Simulation summary

With DFT (r2SCAN), we obtain for Sc2AlGe2 [Immm] an interband part of Im ε(ω) at a photon energy of 3 eV of 15 and an interband part of Im ε(ω) at a photon energy of 5 eV of 9.7.

With DFT (r2SCAN), we obtain for Y2RhP [Amm2, no. 38] an interband part of Im ε(ω) at a photon energy of 3 eV of 14 and an interband part of Im ε(ω) at a photon energy of 5 eV of 8.0.